Task: estimate the MACE-MPA-0 (machine-learned potential) result for a neutral Ta vacancy (next to 8 W) in Ta2W [P4/mmm] (24-atom cell, W-rich).
Answer: defect formation enthalpy ΔHf 4.55 eV

Task: estimate the PBEsol result for a neutral vacant C site (Vac_C) in Ge₃C [P3m1] (supercell size: 36 atoms, chemical potential limit: Ge-rich).
Answer: defect formation enthalpy ΔHf -1.00 eV

Q: What does SCAN give for a neutral vacant O site (Vac_O) (site 1 of 4) in YNbO₄ (yttrium niobate) [P2₁] (24-atom host supercell, chemical potentials taken from the elemental phases) (remark: doubtful: it includes the strain energy of another functional's geometry)?
A: The defect formation enthalpy ΔHf is 5.81 eV.

Q: What does PBEsol give for a neutral O interstitial (Oᵢ) in KFeCl₄ (potassium tetrachloroferrate(III)) [P2₁/c] (24-atom host supercell, chemical potentials taken from the elemental phases)?
A: The defect formation enthalpy ΔHf is 0.42 eV.